DFT results

Task: estimate the transition-state theory on r2SCAN+rVV10 result for the reaction O-H* + Si3H8 → O-SiH(SiH3)2* + H2 on methyl-terminated amorphous SiO2 with residual OH (2.8 Si-CH3 and 1.4 OH per nm²), a model of SiOCH (1.45 nm² cell, gas at 10 Pa) (remark: this method missed its lab check on sticking probabilities; one patch of a glass that a learned potential made; the slab may have a lower form).
Answer: Arrhenius activation energy of the reaction from the adsorbed state at 250 °C 1.46 eV, log₁₀ of the Arrhenius prefactor for the surface reaction starting from the adsorbed state, in s⁻¹, at 250 °C 12.0, log10 of the first-order rate constant for reaction of the adsorbed species, in s⁻¹, at 250 °C -2.1, decadic logarithm of the reverse reaction rate constant, k in s⁻¹, at 250 °C -9.8 and lg of the reactive collision probability at the surface at 250 °C -15.3